Simulation summary

Task: estimate the r2SCAN on r2SCAN+rVV10 geometries result for an unsupported (101) nanosheet comprising 5 cationic layers of t-Hf₀.₅Zr₀.₅O₂ (P42/nmc) (indices based on a 3.6 × 3.6 × 5.2 Å unit cell, layered Hf/Zr ordering, 3 adsorbed HCl per face, 45 Å² surface cell) (remark: not checked against measurements).
Answer: total energy of the corresponding bulk phase relative to the bulk m-phase (P21/c) 114.1 meV per cation

Task: estimate the HSE06 on r2SCAN+rVV10 geometries result for an unsupported (001) nanosheet comprising 4 cationic layers of t-HfO₂ (P42/nmc) (Miller indices based on a 3.6 × 3.6 × 5.2 Å unit cell, relaxed in-plane lattice constants, areas taken before relaxation, unpassivated) (remark: not checked against measurements).
Answer: total energy of the corresponding bulk phase relative to the bulk m-phase (P21/c) 154.7 meV per cation

Task: estimate the PBEsol on r2SCAN+rVV10 geometries result for a Pca2_1 ZrO₂ (111) slab in vacuum (8 cation layers) (polar axis ∥ c, surface O-to-F exchange (2 F per O) at a coverage of 4 exchanged O per 46 Å² on each face) (remark: not checked against measurements).
Answer: total energy of the corresponding bulk phase relative to the bulk m-phase (P21/c) 52.3 meV per cation and vacuum level (VL) offset of the +P face with respect to the −P face -1.71 eV